According to DFT (r2SCAN), the neutral S vacancy (V(S)) (next to 2 Co) in orthorhombic CsYbCoS₃ (#63) (calculated in a cell of 36 atoms) (remark: 4f moments left out) has a density of states within about 0.4 eV of the Fermi level of 0.393 states/eV per atom, a spin polarisation near the Fermi level of 8.57 %, a net spin moment of the cell of 14.13 μB and a largest spin moment on one atom of 2.129 μB.